First-principles data

NH3 adsorbate on the clean (111) surface of rhodium, molecular adsorbate, areal density 1.01 nm⁻² by r2SCAN+rVV10 -> shortest N-Rh bond length between adsorbate and surface 2.13 angstrom, largest Δd(N-H) on adsorption 0.003 angstrom
BPSG oxide with atomic ratios B/Si = 3/14 and P/Si = 2/14 (simulation cell Si28B6P4O75), one Cl2 molecule by rev-vdW-DF2 on r2SCAN+rVV10 geometries (remark: not checked against measurements; the glass is a bond-switching model) -> E(host + gas) − E(host) − E(free gas) at the most stable site (median of 5 cells) -0.39 eV
cubic Laves phase YRh2, r2SCAN-optimized geometry by r2SCAN -> ballistic conductance per unit area across the (001) plane 0.463 ×10¹⁵ S/m², ballistic conductance per unit area across the (110) plane 0.457 ×10¹⁵ S/m², ballistic conductance per unit area across the (111) plane 0.447 ×10¹⁵ S/m²
the reaction HN(CH3)2* → N(CH3)2* + H* on Si-terminated NiSi2(111) by optB88-vdW//rev-vdW-DF2 (remark: the same calculation in rev-vdW-DF2 missed its lab check) -> forward barrier E_a,fwd, referenced to the adsorbed reactant 1.03 eV, saddle-point energy with respect to the gaseous reactant -0.16 eV